An O atom (bonded to 3 Ga; 3.85 Å from the defect) at interstitial H (charge +1; as a hydroxyl; nearest metals Ga at 2.4 Å, Zn at 2.6 Å, Ga at 2.6 Å, Zn at 3.1 Å and Ga at 3.1 Å) in amorphous Ga-Zn oxide (Ga:Zn = 5:1) was studied in DFT-r2SCAN (remark: such values missed their lab check; a learned potential made the glass; includes a lasting rearrangement of the glass), where its ¹⁷O NMR quadrupolar coupling parameter C_Q equals 5.22 MHz and its quadrupolar asymmetry parameter η_Q equals 0.44.
Zr-site Mn in monoclinic zirconium(IV) oxide (#14) (charge 0, spin 3/2, about C1 symmetry, nucleus: O with 1 Mn at 2.03 Å and 3 Zr at 2.17 to 2.31 Å, 2.03 Å from the atom with the most spin) was studied in DFT-HSE06, where its isotropic ¹⁷O hyperfine constant A_iso equals -0.08 MHz, its ¹⁷O anisotropic hfi parameter (A∥ − a)/2 equals 2.20 MHz, its ¹⁷O C_Q equals -2.83 MHz, its electric field gradient asymmetry parameter equals 0.13, its Voronoi atomic spin population ρ equals -0.017 electrons and its N_p↑ − N_p↓ in the atom's PAW sphere equals -0.024 electrons.
Y on Al's site next to Zn on Al's site in wurtzite AlN (P63mc) (charge +1, spin 1, about C1 symmetry, nucleus: N with 3 Al at 1.91 Å and 1 Zn at 2.19 Å, 3.31 Å from the atom with the most spin) was studied in DD-PBE0 on HSE06 geometries, where its isotropic ¹⁴N hfcc equals 7.40 MHz, its ¹⁴N anisotropic hyperfine constant b (A∥ = a + 2b) equals 14.1 MHz, its e²Qq/h (¹⁴N) equals 5.36 MHz and its Voronoi atomic spin population ρ equals 0.585 electrons.
Within r²SCAN+rVV10 with HSE06 band edges, Bi-site Pd in rhombohedral dibismuth tritelluride (#166) (atoms exchanged with reservoirs of the pure elements) (remark: not checked against measurements) is found to have a formation energy with the Fermi level at midgap of 0.99 eV and a most stable charge state with the Fermi level at midgap of 0.00 e.
The band of the bend of OH bonded to two Hf (the 2nd highest in wavenumber of 4 such; one mode per cell) at the reacting site after the step O-HfCl3* + H2O → O-HfCl2(OH)* + HCl (earlier: HfCl4 binds at O-H and loses Cl as HCl) on hydroxylated (1̄11)-oriented monoclinic HfO₂ surface with 2.3 × 10¹⁴ terminal and 2.3 × 10¹⁴ bridging OH per cm² (computational cell 1.3 nm² in area) was studied in rev-vdW-DF2 (remark: such values missed their lab check in r2SCAN+rVV10; the product may have lower forms), where its harmonic wavenumber equals 758 1/cm.
Within transition-state theory on HSE06-D3(BJ)//r²SCAN+rVV10, the reaction Ge2H5* + H* → GeH2* + GeH4(g) (elimination from an adsorbed fragment; the group's GeH3 leaves with the other site's H, and its Ge atom bonds to that site) at the two atoms of one dimer (Ge-Ge2H5 and Ge-H) on otherwise H-terminated Si(001)-(2×1) (simulation box cross-sectional area: 2.36 nm2) (remark: not checked against measurements; this method's largest rise lies between other states) is found to have a log_10 of the elementary rate constant k in s⁻¹ for passage over the barrier at T = 400 °C of -2.8, a log_10 of the elementary rate constant k in s⁻¹ for passage over the barrier at T = 600 °C of 1.2, a log_10 of the elementary rate constant k in s⁻¹ for passage over the barrier at T = 800 °C of 3.7 and a log_10 of the elementary rate constant k in s⁻¹ for passage over the barrier at T = 1000 °C of 5.4.
a zero-bias junction of w-Al₀.₆₇Sc₀.₃₃N(0001) with Ti-terminated TiN(111) on both sides (8 cation planes thick, ordered alloy with zigzag chains of the rarer cation, rock-salt TiN strained to fit the film, abrupt single-domain model, with Ru in place of the metal of the electrode's first plane at its top interface, polarized toward the top interface, at the interface that the polarization points toward) was studied in r²SCAN+rVV10 (remark: not checked against measurements; the electrode is strained by up to 5.6%), where its interfacial separation (outermost film cations to first electrode plane) equals 2.42 Å, its intralayer buckling of the electrode's 1st layer equals 0.72 Å, its areal charge density σ of the nearer electrode half from Bader analysis equals -4.60 e/nm², its ⟨q_Bader⟩ of the film's outermost N atoms equals -2.19 e and its max. height of film N above the film's terminating cation layer equals -0.35 Å.
Within r²SCAN+rVV10, HfS₂ (hafnium(IV) sulfide) (#164) (1T-type polytype) is found to have a lattice parameter along the a axis of 3.628 Å and a unit-cell parameter c of 5.874 Å.
the aqueous reaction TiF₃-OSi(OH)₃ + HF (Ti–O cleavage, Ti silicate cluster model) (3 extra explicit H2O, [etchant] = 1 M, incoming ligand coordinates to the metal first) was studied in ωB97M-V/SMD//B3LYP-D4 (remark: this method missed its lab check; the metal has fewer neighbors than in many solids, so may react far more easily than its film; the metal may hold too few waters; ωB97M-V's barriers on metals are below measured ones; forms with a further bridge, which can be much lower, were left out), where its largest free energy barrier at 25 °C measured from the reactants or any preceding minimum equals 40.8 kJ mol⁻¹ and its log10(k_Eyring/s⁻¹) per bond at 25 °C with 1 mol/L etchant equals 5.6.
Al-site Au in α-aluminum(III) oxide (net magnetization 0 μB (q = +2), 1 μB (q = +1)) was studied in DFT-HSE06, where its total mass-weighted distortion ΔQ (+2/+1) equals 1.55 amu^½ Å and its largest single-atom relaxation between charge states +2 and +1 equals 0.16 Å.
the first-order saddle point on the gas-phase ligand-exchange pathway from SiHCl₃ + BBr₃ to SiHBrCl₂ + BBr₂Cl (on the singlet potential energy surface) was studied in ωB97X-D3(BJ), where its imaginary-mode wavenumber (magnitude) equals 122 1/cm and its Σq_Hirshfeld (atoms of reactant 1) equals 0.12 e.
A B–S defect pair (B_{C}–S_{C}) in 4H-carborundum (4H polytype, charge -1, on the C site with 4 Si at 1.88 to 1.90 Å and the C site with 4 Si at 1.89 Å, atom: B with 4 Si at 1.87 to 1.92 Å, part of the defect) was studied in HSE06 ΔSCF on r²SCAN geometries (remark: such values missed their lab check, which had only other elements), where its ΔE_B(B 1s) relative to B_Si (q = -1) equals -3.66 eV.
fcc Rh Σ3(112)[11̄0] symmetrical tilt grain boundary with Hf solute (solute at its minimum-energy site, area per solute 0.71 nm²) was studied in DFT-r2SCAN, where its d_min(Hf-Rh) at the Hf solute equals 2.63 Å, its net Bader charge of the Hf solute equals 1.82 e and its Voronoi volume of the Hf solute equals 15.9 Å^3.
Within r²SCAN ΔSCF on r²SCAN+rVV10 geometries, an O atom (bonded to C; O-C 1.15 Å; one of 2 alike) of intact adsorbed Mo(CO)6 on clean C54-TiSi₂(001) (at a coverage of 0.64/nm²) (remark: not checked against measurements; the thin slab distorts; the surface is metastable, as it has a lower form; at best metastable, as a reacted form is lower; a charge-transfer final state, so the main line may lie higher) is found to have a core-level shift (CLS) of O 1s, after addition of the surface's pre-adsorption work function, with respect to O bound to C in the free hexacarbonylmolybdenum(0) molecule of -3.31 eV and a final-state (screening) part of the O 1s shift (relative to O bonded to C in gaseous hexacarbonylmolybdenum, after adding the adsorbate-free surface's work function) of -2.12 eV.
A self-supporting film (orientation (112̄0), thickness 0.64 nm) of Al₃Ir (#194) (3-atomic-layer film with current flowing along [11̄00] at 300 K) was studied in DFT-r2SCAN (remark: not checked against measurements), where its ballistic conductance per unit width G/W equals 4.65 G₀/nm, its specific ballistic conductance G_b/A equals 0.563 ×10¹⁵ S/m², its ballistic conductance per unit area normalised by its bulk value equals 2.41 and its σ/σ_bulk (same constant τ) equals 2.06.
Within RPBE//rev-vdW-DF2, the reaction AlH(CH3)2* → AlH(CH3)* + CH3* on Al/Sc-terminated Al3Sc(111) precovered with 3.0 (Cp) per nm² (2.03 nm² cell) (remark: the surface itself rearranges; may include a further rebuilding of the surface; the clean surface's cell may differ in width) is found to have a ΔΔE_TS (covered − clean, each vs. gas phase) of 1.12 eV.